{"formula": "La2PtRhP2", "sg": "P-6m2, no. 187", "xc": "DFT (PBEsol)", "formation energy [eV per atom]": -1.35}
{"formula": "TaRh2Cu", "sg": "P4/mmm, no. 123", "xc": "hybrid DFT (HSE06)", "remark": "doubtful: it includes the strain energy of another functional's geometry", "formation energy [eV per atom]": -0.60}
{"formula": "FrInSe2", "sg": "R-3m, no. 166", "xc": "PET-MAD-S 1.6+D3(BJ) (machine-learned potential)", "formation energy [eV per atom]": -0.98}
{"formula": "SrRuCdH6", "sg": "R3m, no. 160", "xc": "hybrid DFT (HSE06)", "formation energy [eV per atom]": -0.38}
{"formula": "Pt3Ni2Au", "sg": "P4/mmm", "xc": "SevenNet-0 (machine-learned potential)", "formation energy [eV per atom]": -0.03}
{"formula": "La4Ga2Sn3Ge3", "sg": "C2", "xc": "PET-OMAD-S (machine-learned potential)", "formation energy [eV per atom]": -0.62}
{"formula": "Au2B", "sg": "P6_3/mmc, no. 194", "xc": "DFT (r2SCAN)", "formation energy [eV per atom]": 0.52}
{"formula": "Pb3HgSe2Te2", "sg": "R-3m", "xc": "DFT (r2SCAN)", "formation energy [eV per atom]": -0.42}
{"formula": "PdCuO2", "sg": "R-3m, no. 166", "xc": "DFT (PBEsol)", "formation energy [eV per atom]": -0.47}
{"formula": "Li2SnGeS4", "sg": "Cm", "xc": "hybrid DFT (HSE06)", "formation energy [eV per atom]": -0.84}
{"formula": "Ru4As6BiP", "sg": "Cm", "xc": "DFT (r2SCAN)", "formation energy [eV per atom]": -0.36}
{"formula": "Rb2AsPS4", "sg": "P1, no. 1", "xc": "MS2", "remark": "doubtful: it includes the strain energy of another functional's geometry", "formation energy [eV per atom]": -0.71}
{"formula": "Cd4HgZnTe6", "sg": "P3m1, no. 156", "xc": "DFT (r2SCAN)", "formation energy [eV per atom]": -0.49}
{"formula": "HgSbO2F", "sg": "P2_1/m, no. 11", "xc": "MS-PBEl", "remark": "doubtful: it includes the strain energy of another functional's geometry", "formation energy [eV per atom]": -1.03}
{"formula": "Mg4LaSi3", "sg": "P4/mmm, no. 123", "xc": "PET-MAD-S 1.6 (machine-learned potential)", "formation energy [eV per atom]": -0.39}
{"formula": "Ti4MoIr3", "sg": "I4/mmm, no. 139", "xc": "OFR2", "remark": "doubtful: it includes the strain energy of another functional's geometry", "formation energy [eV per atom]": -0.82}
{"formula": "manganese ditelluride", "sg": "P-3m1, no. 164", "xc": "LAK", "remark": "doubtful: it includes the strain energy of another functional's geometry", "formation energy [eV per atom]": -0.27, "observed": "MnTe2 (cubic, Pa-3): formation enthalpy = -123.4 kJ/mol, or -0.4263 eV/atom (298 K)"}
{"formula": "Sr2Al2Si2P3N3", "sg": "P1, no. 1", "xc": "BLYP", "remark": "doubtful: it includes the strain energy of another functional's geometry", "formation energy [eV per atom]": -0.89}
{"formula": "In4PNSb2", "sg": "Amm2, no. 38", "xc": "r2SCAN+SOC", "formation energy [eV per atom]": -0.01}
{"formula": "SrTl2O2", "sg": "R-3m, no. 166", "xc": "HSE06+D3(BJ)", "formation energy [eV per atom]": -1.53}
{"formula": "Mg2BN2Cl", "sg": "C2/c", "xc": "SCAN+rVV10", "formation energy [eV per atom]": -1.46}
{"formula": "Nb2ReZn", "sg": "P4/mmm, no. 123", "xc": "DFT (PBEsol)", "formation energy [eV per atom]": -0.08}
{"formula": "Na2LaBiTe2S2", "sg": "P2/m, no. 10", "xc": "DFT (PBEsol)", "formation energy [eV per atom]": -1.10}
{"formula": "Na2In2Se3Te", "sg": "C2", "xc": "SevenNet-l3i5 (machine-learned potential)", "formation energy [eV per atom]": -0.77}
{"formula": "ordered Ga0.625Al0.375Sb", "sg": "P3m1, no. 156", "xc": "DFT (PBEsol)", "formation energy [eV per atom]": -0.11}
{"formula": "NbHf2SiC4", "sg": "P3m1, no. 156", "xc": "WC", "remark": "doubtful: it includes the strain energy of another functional's geometry", "formation energy [eV per atom]": -0.05}
{"formula": "Be2ScWS3O3", "sg": "P1", "xc": "hybrid DFT (HSE06)", "formation energy [eV per atom]": -1.67}
{"formula": "ordered LiInS1.5Se0.5", "sg": "C2, no. 5", "xc": "DFT-LDA", "formation energy [eV per atom]": -0.98}
{"formula": "TiRh5", "sg": "Cmmm, no. 65", "xc": "BEEF-vdW", "formation energy [eV per atom]": -0.40}
{"formula": "Hf2TaVS4Se4", "sg": "C2/m, no. 12", "xc": "r2SCAN+D3(BJ)", "formation energy [eV per atom]": -1.35}
{"formula": "KIrTe2", "sg": "P-3m1, no. 164", "xc": "DFT (PBEsol)", "formation energy [eV per atom]": -0.53}
{"formula": "TiNbCuAl5", "sg": "P4/mmm, no. 123", "xc": "DFT-LDA", "remark": "doubtful: it includes the strain energy of another functional's geometry", "formation energy [eV per atom]": -0.27}